Calculations on hexagonal Sr2Pd3In intermetallic (P6_3/mmc) with DFT (r2SCAN) yield an ε_2 at 0.5 eV excluding the intraband (Drude) term of 51, an ε_2 at 0.75 eV excluding the intraband (Drude) term of 45, an ε_2 at 1 eV excluding the intraband (Drude) term of 27, an ε_2 at 1.25 eV excluding the intraband (Drude) term of 20, an ε_2 at 1.5 eV excluding the intraband (Drude) term of 19 and an ε_2 at 2 eV excluding the intraband (Drude) term of 13. With DFT (r2SCAN), we obtain for orthorhombic Ag2SF (Imma) an ε_2 at 3 eV excluding the intraband (Drude) term of 1.7 and an ε_2 at 5 eV excluding the intraband (Drude) term of 5.2.